Calculated properties

Compound, Symmetry, System, Functional, Remark, Formation enthalpy [eV atom⁻¹]
molybdenum platinum silicide MoPt3Si2, "P4/mmm, #123", -, r²SCAN+rVV10, -, -0.19
hafnium tantalum tungsten carbide HfTa2WC3, "R3m, #160", -, vdW-DF-C09, doubtful: it includes the strain energy of another functional's geometry, -0.61
TiGa7, Fm-3m, -, optB88-vdW, -, -0.06
PdSn3, Pmmn, -, r2SCAN, -, -0.11
zinc lead sulfide Zn3Pb5S8, "Pm, #6", -, TM, doubtful: it includes the strain energy of another functional's geometry, -0.51
Au3AsSe4, "P-43m, #215", -, PBEsol, -, 0.10
Mg6Pd8SbAs, P2/m, -, PET-OMAD-S (machine-learned potential), -, -0.65
chromium indium carbide Cr2InC, "R3m, #160", -, r²SCAN+rVV10, -, 0.12
lead zinc sulfide PbZn5S6, "P3m1, #156", -, PET-OMat-S (machine-learned potential), -, -0.71
Al3In3P2N3Sb, Pmm2, -, LDA, doubtful: it includes the strain energy of another functional's geometry, -0.31
iron cobalt selenide FeCoSe3, "Cmc21, #36", -, mBEEF, doubtful: it includes the strain energy of another functional's geometry, -0.24
MnBa2B2O6, "C2/m, #12", ferromagnetic, vdW-DF-cx, doubtful: it includes the strain energy of another functional's geometry, -2.74
intermetallic TiRu2Ni3Al4, "P4mm, #99", -, r2SCAN, -, -0.71
intermetallic RuCo3, "P-6m2, #187", -, OFR2, -, 0.13
CdPb5Se3S3, "P4/mmm, #123", -, SOGGA, -, -0.48
lithium aluminum zirconium oxide LiAlZr2O6, "Pmm2, #25", -, vdW-DF-cx, doubtful: it includes the strain energy of another functional's geometry, -2.97